formula  symmetry  case  theory  remark  result
Sn3S3Se2Te  P3m1  on the lattice of Zr3S3Se2Te  HSE06 hybrid DFT  -  calculated band gap 0.0 eV
ordered Hg0.75Zn0.25Se  R3m  (11-20) biaxial strain, ε = -1%  GGA-PBEsol  -  volume per atom 27 Å3/atom
Mg2Hg2SSe3  P3m1  -2% biaxial strain in the (10-10) plane  HSE06 hybrid DFT  -  calculated band gap 0.9 eV
Ba3As2P  P-62m  -  GGA-PBEsol  -  min. optical phonon freq. at Γ (imag. as negative) 66.51 1/cm; directionally averaged lattice thermal conductivity κL at 300 K 1.976 W/(m·K); lattice thermal conductivity perpendicular to the c axis at 300 K 2.006 W/(m·K); c-axis lattice thermal conductivity at 300 K 1.915 W/(m·K); average κL at 300 K (isotopically pure) 1.980 W/(m·K)
GaNbO4 (gallium niobate)  I-4  -  MACE-MPA-0+D3(BJ) (machine-learned potential)  without LO-TO splitting  highest Γ-point phonon frequency 866 1/cm
HfSnO4  Cmmm  (001) biaxial strain, ε = -1.5%  PET-OMAD-S (machine-learned potential)  -  strain energy Es 5.849 meV/atom; average in-plane normal stress (+ tensile, − compressive) -5.119 GPa
SbGa2Al3As6  P3m1  -  GGA-PBEsol  -  calculated band gap 0.0 eV
PdNb2Te6  C2/m  -  rVV10  -  min. optical phonon freq. at Γ (imag. as negative) 45.81 1/cm
FeAg2Cu  P4/mmm  -  r²SCAN+rVV10  -  net magnetization 0.8 μB/atom
HfTiCN  Pmn2_1  -  GGA-PBEsol  -  intrinsic resistivity at 300 K 28 micro-ohm cm
TiMoCu6  P4/mmm  -  vdW-DF-cx  doubtful: it includes the strain energy of another functional's geometry  ΔHf 0.2 eV per atom
RbNaCdSnS4  I-4  -  MS0  -  ΔHf -0.9 eV per atom
La2Ni2Al  Immm  -  r2SCAN meta-GGA  without LO-TO splitting  highest Γ-point phonon frequency 270 1/cm
AsOF  P2_1  -  HSE06+D3(BJ)  -  calculated band gap 5.4 eV
Sc3Ru2Al  P4/mmm  -  r2SCAN meta-GGA  -  DOS near EF (about ±0.2 eV) 0.468 states/eV per atom; ħω_p (directional average) 5.048 eV; intraband plasma energy for polarisation parallel to the basal plane 5.544 eV; c-axis Drude plasma frequency 3.869 eV; ρ0λ averaged over transport directions 12.00 10⁻¹⁶ Ω m²; in-plane ρ0 × λ (⊥ c) 10.04 10⁻¹⁶ Ω m²
InGa2P3  I-4m2  (001) biaxial strain, ε = +1.2%  GGA-PBEsol  -  min. optical phonon freq. at Γ (imag. as negative) 73.98 1/cm; directionally averaged lattice thermal conductivity κL at 300 K 44.32 W/(m·K); lattice thermal conductivity perpendicular to the c axis at 300 K 50.36 W/(m·K); average κL at 300 K (isotopically pure) 46.22 W/(m·K)
Cd2SnGeP4  I-4  -  r2SCAN meta-GGA  -  volume per atom 24 Å3/atom
BaCaAu2P2  P-3m1  -  r2SCAN meta-GGA  without LO-TO splitting  highest Γ-point phonon frequency 209 1/cm
Ir2SnPb3  Pn-3m  +3% shear strain between [001] and [110]  r2SCAN meta-GGA  doubtful: the k-mesh, or the interpolation on it, may be too coarse; without LO-TO splitting  highest Γ-point phonon frequency 140 1/cm
NaSrP  R-3m  -  r2SCAN meta-GGA  -  me* 0.22 m₀
Pb2CdSSe2  I4mm  -  GGA-PBEsol  -  volume per atom 26 Å3/atom
CuHg2InSe4  I-42m  in the CuHg2GaSe4 lattice  r2SCAN meta-GGA  without LO-TO splitting  highest Γ-point phonon frequency 219 1/cm
TaAu  Cmcm  -  HSE12s  without LO-TO splitting  highest Γ-point phonon frequency 179 1/cm
Cu4SSeTe2  P3m1  (10-10) biaxial strain, ε = +1%  r2SCAN meta-GGA  without LO-TO splitting  highest Γ-point phonon frequency 271 1/cm
ZnMg3SeTeS2  Pmm2  -  r²SCAN+D4  -  me* 0.25 m₀
Sn2PtSe6  P-3m1  -  rVV10  without LO-TO splitting  highest Γ-point phonon frequency 227 1/cm
Al2BAs3  P3m1  under uniaxial strain of -0.5% in the [0001] direction  r2SCAN meta-GGA  -  min. optical phonon freq. at Γ (imag. as negative) 69.66 1/cm; directionally averaged lattice thermal conductivity κL at 300 K 34.06 W/(m·K); lattice thermal conductivity perpendicular to the c axis at 300 K 36.00 W/(m·K); c-axis lattice thermal conductivity at 300 K 30.19 W/(m·K); average κL at 300 K (isotopically pure) 34.24 W/(m·K)
Ag2O3 (disilver trioxide)  Fdd2  -  SevenNet-l3i5+D3(BJ) (machine-learned potential)  without LO-TO splitting  highest Γ-point phonon frequency 520 1/cm
TiSi2S6  P-31m  -  r2SCAN meta-GGA  -  mass per unit volume 3.159 g/cc; average distance from each atom to its closest neighbor 2.309 Å; lattice parameter a 5.814 Å; unit-cell parameter c 5.323 Å; avg. NN distance at the S site (3 neighbors) 2.343 Å
zinc-blende aluminium phosphide  F-43m  (110) biaxial strain, ε = +0.5%  SevenNet-0 (machine-learned potential)  -  volume per atom 21 Å3/atom
RbKAg2Se2  P4mm  -  r2SCAN meta-GGA  -  hole effective mass (harmonic mean over directions) 0.862 m₀
Sc2Hf2O7  C2/m  -  HSE06 hybrid DFT  -  ΔHf -3.6 eV per atom